CaPd (Cmcm) / r2SCAN / volumetric mass density: 5.25 g/cm^3 / cohesive energy of the solid: 3.77 eV per atom / density of states at the Fermi level: 0.299 per eV per atom